Calculated properties

Q: What does hybrid DFT (HSE06) give for rhombohedral Ga$_4$Pd$_3$Pt (R3)?
A: The near-Fermi-level density of states (DOS, window half-width ≈ 0.2 eV) is 0.182 states/eV per atom.

Q: What does BEEF-vdW give for triclinic CoRu$_5$Nb$_2$Ta$_2$ (P-1) (remark: doubtful: it includes the strain energy of another functional's geometry)?
A: The formation energy is -0.3 eV per atom.

Q: What does DFT (PBEsol) give for SrPd4O8 (R-3m) (-1.5% biaxial strain in the (0001) plane)?
A: The E$_{strained}$ − E$_{unstrained}$ is 4.173 meV atom⁻¹ and the mean biaxial stress (tension positive) is -3.104 GPa.

Q: What does hybrid DFT (HSE06) give for cubic Co$_4$IrTa (F-43m) ((001)-plane biaxial strain: -1.5%)?
A: The total magnetic moment per atom is 1.3 μB per atom.